Computed values

MoO3Cl in P1 by r2SCAN+rVV10 => me*[010] 0.25 mₑ, electron effective mass along the a axis 0.35 mₑ
CsGaSbH in #156 by r2SCAN+rVV10 => electron mass m* in the basal (ab) plane 0.060 mₑ, c-axis electron effective mass 0.81 mₑ
NaLaSiO4 in Pnma by DFT-r2SCAN => me*[010] 0.67 mₑ, c-axis electron effective mass 0.86 mₑ, electron effective mass along the a axis 0.93 mₑ
NaRuF6 in R-3 by DFT-r2SCAN => electron mass m* in the basal (ab) plane 44 mₑ
EuBS₃O₁₂ in #15 by DFT-r2SCAN => electron mass 2° off the ab-plane normal 17 mₑ, me*[010] 28 mₑ
CaPbBr4 in C2/m by r2SCAN+rVV10 => me*[010] 0.36 mₑ, electron effective mass at 12° from the c axis 0.70 mₑ, electron mass in a direction 12° away from the perpendicular to the b–c plane 3.0 mₑ
Mg₄CdS₅ in #156 by DFT-r2SCAN => electron mass m* in the basal (ab) plane 0.27 mₑ, c-axis electron effective mass 12 mₑ
Na₄CaP₆O₁₈ in #15 by DFT-r2SCAN => electron effective mass me* at 2° to [101] 0.50 mₑ, me*[010] 0.51 mₑ, electron effective mass me* at 2° to [10−1] 0.58 mₑ